First-principles data

crystal & symmetry & case & method & remark & result \\
\hline
monoclinic ZrO$_2$ & P2$_1$/c, monoclinic & vanadium incorporated on the Zr sublattice, charge -1, spin 1, about C1 symmetry, nucleus: Zr with 7 O at 2.08 to 2.27 Å, 3.42 Å from the atom with the most spin & DD-PBE0 on HSE06 geometries & hardly checked against measurements for such a metal; the isotropic part is numerically unsure by about 3 MHz; the isotropic part lacks core polarization & isotropic hyperfine parameter a for zirconium-91 -2.34 MHz \\
amorphous InGaZnO$_4$ with 6.9 OH groups/nm² & - & surface O atom (bonded to H and In, and to Sn of the adsorbate; donating an H bond to O; 0.2 Å above the adsorbate-free surface's top heavy atom) beside the adsorbed product of the step O-Sn(OMe)3* + H2O → O-Sn(OH)(OMe)2* + MeOH (earlier: Sn(OMe)4 monomer binds at O-H and loses OMe as MeOH), adsorption density 0.86 nm⁻² & PBEsol ΔSCF on r²SCAN+rVV10 geometries & its lab check passed, but had no case like this; one small patch, and a learned potential made the glass; the surface is metastable, as it has a lower form; the product may have lower forms & O 1s core-level binding energy (CLBE, from the surface's pre-adsorption vacuum level, aligned to one measured peak) 536.06 eV; ΔBE(O 1s) vs. the substrate peak 1.42 eV \\